cubic aluminum monophosphide, silicon substitutional on phosphorus (Si(P)); r²SCAN; distance from the Si atom to its nearest neighbour, Al (charge 0) 2.39 Å; displacement of the Si atom from the lattice site (charge 0) 0.08 Å